Computed values

crystal & system & theory & remark & surface reaction barrier starting from the adsorbed state [eV] & TS energy relative to separated reactants [eV] \\
\hline
methylated amorphous SiO2 (a model of SiOCH), with 2.8 Si-CH3 and 1.4 OH per nm², carrying the product of O-H* + Ru(EtCp)(dmpd) → O-Ru(EtCp)* + Hdmpd & reaction Ru(EtCp)* + H2 → RuH* + EtCpH, 1.45 nm² cell & optB88-vdW//r2SCAN+rVV10 & not checked against measurements; from a constrained structure, not a true saddle; one patch of a glass that a learned potential made; the precursor's own reaction is doubtful; the slab may have a lower form & 0.82 & 0.44 \\
buckled-dimer p(2×2) phase of the clean (100) face of silicon & reaction Si3H8 → SiH2(SiH3)* + SiH3*, 1.18 nm² cell & r2SCAN+rVV10 & this method missed its lab check on barriers; a higher saddle may lie on the way; a lower path may exist; an unconfirmed saddle & 0.64 & -0.13 \\